Task: estimate the GGA-PBE result for ErIrPtSi2 [P4/nmm].
Answer: formation energy -1.03 eV per atom

Q: What does r2SCAN meta-GGA give for Ba3BeMn2O6 [C2]?
A: The formation energy is -2.55 eV per atom.

Task: estimate the r2SCAN+rVV10 result for Br5In2K3 [I4/mmm].
Answer: formation energy -1.46 eV per atom

Q: What does r2SCAN+rVV10 give for europium carbodiimide [R-3m]?
A: The formation energy is -0.97 eV per atom.

Q: What does HSE06 hybrid DFT give for LiAcTeF2 [R3m]?
A: The formation energy is -3.02 eV per atom.

Task: estimate the r2SCAN+U result for H2NiO4Sn [Fdd2].
Answer: formation energy -1.49 eV per atom

Q: What does r2SCAN meta-GGA give for B2LiO6Sb [R-3c]?
A: The formation energy is -2.19 eV per atom.

Task: estimate the r2SCAN meta-GGA result for Ag2Br5Li2Rb [C2].
Answer: formation energy -1.25 eV per atom

Task: estimate the r2SCAN meta-GGA result for B2CoMo4Si [I4/mcm].
Answer: formation energy -0.35 eV per atom

Task: estimate the r2SCAN meta-GGA result for SrNi2Si2 [I4/mmm] (no spin).
Answer: formation energy -0.56 eV per atom

Q: What does r2SCAN+rVV10 give for BaCaCl4 [Pmc2_1]?
A: The formation energy is -2.89 eV per atom.

Task: estimate the vdW-DF-cx result for Tl3Sb2O4F [Cm].
Answer: formation energy -1.20 eV per atom

Task: estimate the r2SCAN+D4 result for Cl2STh [Pnma] (spin-restricted).
Answer: formation energy -2.34 eV per atom

Task: estimate the r2SCAN meta-GGA result for ScRh2Be [P4/mmm].
Answer: formation energy -0.78 eV per atom

Task: estimate the r2SCAN meta-GGA result for OsRe2Ti [F-43m] (spin-restricted).
Answer: formation energy -0.15 eV per atom

Task: estimate the r2SCAN+rVV10 result for α-osmium tetraphosphide [P2_1/c].
Answer: formation energy -0.45 eV per atom

Q: What does GGA-PBE give for CeFe5P3 [Cmcm]?
A: The formation energy is -0.71 eV per atom.

Task: estimate the r2SCAN+rVV10 result for sodium hexabromorhenate [Fm-3m].
Answer: formation energy -0.95 eV per atom

Q: What does r2SCAN meta-GGA give for O6RbU2 [P4/nmm]?
A: The formation energy is -3.20 eV per atom.

Task: estimate the r2SCAN meta-GGA result for HMn2N [P4/mmm].
Answer: formation energy -0.36 eV per atom

Task: estimate the GGA-PBE result for MgFe3Ge2 [P6/mmm].
Answer: formation energy -0.06 eV per atom

Task: estimate the r2SCAN meta-GGA result for CoK8La [P-3m1].
Answer: formation energy 0.05 eV per atom

Task: estimate the r2SCAN meta-GGA result for Li2Cu(CN)3 [R3m].
Answer: formation energy -0.13 eV per atom

Q: What does r2SCAN meta-GGA give for Ir3Ni2Re [P-62m]?
A: The formation energy is -0.05 eV per atom.